First-principles data

1. orthorhombic Al2 Ge1 Y2 in Cmcm, no. 63: r²SCAN mean atoms-in-molecules (AIM) charge on Y 1.54 e, mean atoms-in-molecules (AIM) charge on Ge -2.38 e
2. orthorhombic Bi1 Gd3 O7 in Cmcm, no. 63: r²SCAN 5d-projected electron count per Gd site in the occupied bands 1.1, occupied Gd 5d band centre relative to the VBM -2.48 eV, 4f-projected electron count per Gd site in the occupied bands 7.1, occupied Gd 4f band centre relative to the VBM -2.46 eV, 6s-projected electron count per Bi site in the occupied bands 1.0, occupied Bi 6s band centre relative to the VBM -9.07 eV
3. triclinic Ba1 Cu2 O8 P2 in P-1, no. 2: r²SCAN+U energy above hull (E_hull) 1 meV/atom, mass per unit volume 4.70 g/cc
4. trigonal Ga2 H2 Sr1 in P-3m1, no. 164: r²SCAN heat of formation -0.52 eV per atom